Computed values

With ωB97M-V/SMD//B3LYP-D4, we obtain for Si-O bond scission in Si(OH)3-OHf(OH)3 (Hf silicate cluster model) by aqueous F⁻ (plus 3 explicit H2O, etchant conc. 1 M, proceeding associatively) (remark: this method missed its lab check; the metal has fewer neighbors than in many solids, so may react far more easily than its film; the metal may hold too few waters; forms with a further bridge, which can be much lower, were left out) a gas-phase electronic part of the Gibbs energy barrier at 25 °C of 98.5 kJ/mol, a continuum solvation part of the Gibbs energy barrier at 25 °C of -21.7 kJ/mol, a zero-point part of the Gibbs energy barrier at 25 °C of -15.9 kJ/mol, a thermal enthalpy part of the Gibbs energy barrier at 25 °C of -2.1 kJ/mol and an entropic (-TΔS) part of the Gibbs energy barrier at 25 °C of 4.7 kJ/mol.